We ran r2SCAN+D3(BJ) on monoclinic ZrS$_3$ in P2$_1$/m (under uniaxial strain of +1.5% in the [010] direction) and found that its cell volume per atom is 21.0 Å^3/atom. We ran r2SCAN+rVV10 on monoclinic HfSn$_4$S$_{10}$ in C2/m and found that its cell volume per atom is 23.0 Å^3/atom. When ε-InSe (under uniaxial strain of +0.5% in the [11-20] direction) is calculated with r2SCAN+rVV10, the cell volume per atom is 29.5 Å^3/atom. When tetragonal Ti$_3$RuZnCd in I4/mmm is calculated with HSE06 hybrid DFT, the cell volume per atom is 16.0 Å^3/atom. We ran r2SCAN meta-GGA on tetragonal AgTi$_4$ in I4/mmm and found that its cell volume per atom is 17.2 Å^3/atom. When KNbTe2 in P-6m2 is calculated with PET-OMat-S (machine-learned potential), the cell volume per atom is 28.9 Å^3/atom. We ran PET-OMat-S (machine-learned potential) on Ta3Co in P4/mmm and found that its cell volume per atom is 16.3 Å^3/atom. We ran r2SCAN meta-GGA on triclinic Ag$_2$Zn$_2$In$_2$Se$_3$S$_3$ in P1 and found that its cell volume per atom is 24.4 Å^3/atom.